Calculated properties

Formula	Symmetry	System	Method	Remark	Local moment on the La atom (charge +2, in its PAW sphere) [μB]
α-Si3N4	P31c	La on Si's site, on the 6c site with 4 N neighbours at a mean 1.74 Å	r2SCAN meta-GGA	the spin is unsure; this charge state isn't settled	0.01